FI₂KSn (P2₁/m), -3% biaxial strain in the (001) plane by rVV10 => lowest optical phonon at the zone centre (negative if imaginary) 33.11 cm⁻¹